DFT results

At the DD-PBE0 on HSE06 geometries level, the point defect Ru_{Si} in 4H-SiC (4H polytype, charge -1, spin 1/2, on the hexagonal site of Si, about Cs symmetry, nucleus: C with 3 Si at 1.83 Å and 1 Ru at 2.07 Å, 2.07 Å from the atom with the most spin) shows a ¹³C isotropic hyperfine parameter a_iso of 15.4 MHz, a dipolar ¹³C hyperfine coupling constant T (A∥ = a_iso + 2T) of 6.56 MHz and a Voronoi spin population of the atom of 0.076 electrons. According to TASK, an O vacancy near the interface of orthorhombic HfO₂(100) on amorphous Al₂O₃ (orthorhombic HfO₂, 2.8 Å from interface 2, Hf CN = 4) (remark: one site in one model; a nearby site is lower; a lower state of another sort isn't counted; the same calculation in HSE06 missed its lab check) has a spacing of the (q/q−1) and (q+1/q) charge transition levels, U_eff = ε(q/q−1) − ε(q+1/q), at q = +1 of -0.05 eV.